First-principles data

RuZrSr$_{2}$O$_{6}$ (space group I4/m), -1.6% biaxial strain in the (100) plane
functional: DFT-PBEsol
calculated band gap: 0.00 eV

ordered W$_{0.5}$Mo$_{0.5}$S$_{0.5}$Se$_{1.5}$ (space group Cm)
functional: DFT-HSE06
calculated band gap: 1.30 eV

ordered Sn$_{0.25}$Ge$_{0.25}$Si$_{0.5}$O$_{2}$ (space group C2)
functional: PW91
calculated band gap: 2.94 eV

dinickel germanide (space group P6$_{3}$/mmc), at 4.5 GPa
functional: WC
calculated band gap: 0.00 eV